Simulation summary

aqueous cleavage of the Si-Si bond of SiH3-SiH3 (a cluster model of silicon) by F⁻ with NH4⁺, explicit solvation by 3 extra waters, 1 molar etchant in preassociated form, associative channel by PBE0-D3(BJ)/SMD//B3LYP-D4 (remark: this method missed its lab check; the change with temperature is unreliable; rough, as its top isn't a saddle) -> log10(k$_{Eyring}$/s⁻¹) per bond at 80 °C with 1 mol/L pre-associated etchant -3.5
wet chemical oxidation of the In-As bond in InAs (cluster model In(OH)$_2$(H$_2$O)-AsH$_2$) by HO$_2$⁻ in water, multistep oxidation in 1 M etchant with 3 extra explicit solvent waters by LC-ωPBE-D3(BJ)/SMD//B3LYP-D4 (remark: this method missed its lab check; the change with temperature is unreliable; the metal has fewer neighbors than in many solids, so may react far more easily than its film; the metal may hold too few waters; ωB97M-V's barriers on metals are below measured ones) -> log10 of the reaction rate per bond in 1/s from the Eyring equation at 80 °C with 1 M etchant -6.2
the aqueous cleavage of the Si-O bond of Si(OH)3-OH by water (helped by H3PO4), 3 further explicit waters, etchant at 1 mol/L, associative path by r2SCAN-D4/SMD//B3LYP-D4 (remark: this method missed its lab check; the change with temperature is unreliable) -> log10 of the reaction rate per bond in 1/s from the Eyring equation at 80 °C with 1 M etchant 1.0, log10 of the reaction rate per bond in 1/s from the Eyring equation at 160 °C with 1 M etchant 1.2
F⁻-mediated splitting of Si(OH)$_3$-OSi(OH)F$_2$ (SiO$_2$ model cluster) at its Si–O bond under aqueous conditions, 1 M etchant, 3 more waters treated explicitly, associative channel by ωB97M-V/C-PCM//B3LYP-D4 (remark: this method missed its lab check; the change with temperature is unreliable) -> log10 of the reaction rate per bond in 1/s from the Eyring equation at 80 °C with 1 M etchant 7.1
reaction SiH$_2$(OH)-Si(OH)$_3$ + HF$_2$⁻ (Si-Si cleavage, aqueous, Si cluster model), 1 M etchant, 3 more waters treated explicitly, associative channel by DLPNO-CCSD(T)/CBS//B3LYP-D4 plus ωB97M-V/SMD solvation (remark: this method missed its lab check; the change with temperature is unreliable; B3LYP-D4 and ωB97M-V disagree, so the saddle may be misplaced) -> log10 of the reaction rate per bond in 1/s from the Eyring equation at 80 °C with 1 M etchant -2.1
aqueous germanium–hydrogen bond oxidation in the Ge(SiH$_3$)$_2$(OH)–H cluster model of SiGe with HO$_2$⁻ as the oxidizing agent, multistep oxidation in 1 M etchant with 3 extra explicit solvent waters by ωB97M-V/C-PCM//B3LYP-D4 (remark: this method missed its lab check; the change with temperature is unreliable; probably too high, as this functional overestimates saddles with a long O-O bond; ωB97M-V's barriers for Ge and SiGe are far above those from measured etch rates) -> log10 of the reaction rate per bond in 1/s from the Eyring equation at 80 °C with 1 M etchant -5.4
reaction of OH⁻(aq) with the low-k SiOCH model cluster Si(OSiH$_3$)(CH$_3$)$_2$-OSiH$_3$ that cleaves the Si–O bond, 1 M etchant, 3 more waters treated explicitly, associative channel by LC-ωPBE-D3(BJ)/SMD//B3LYP-D4 (remark: this method missed its lab check; the change with temperature is unreliable) -> log10 of the reaction rate per bond in 1/s from the Eyring equation at 80 °C with 1 M etchant 0.4
the aqueous oxidation of the Si-H bond of Si(OSiH3)3-H (a cluster model of silicon's native oxide) by HOCl, 3 further explicit waters, etchant at 1 mol/L, multistep oxidation by LC-ωPBE-D3(BJ)/SMD//B3LYP-D4 (remark: this method missed its lab check; the change with temperature is unreliable) -> log10 of the reaction rate per bond in 1/s from the Eyring equation at 80 °C with 1 M etchant -9.6